## supported Ni_4 cluster on a single layer of MoTe2, lowest form found, unreacted with the surface
rev-vdW-DF2 results
remark: the same calculation in r2SCAN+rVV10 missed its lab check; an atom lies within the surface; rests on an intact structure that is metastable against reacting with the surface; the program warned about an electronic state; the flat form isn't level
binding energy per atom against free atoms (positive if bound): 3.85 eV